Computed values

- Rb8I4Br3 (C2/m, monoclinic): r2SCAN+rVV10 hole mass along the b-axis 3.2 m₀, hole effective mass mh* normal to the (001) plane 3.2 m₀, hole effective mass along a 5.5 m₀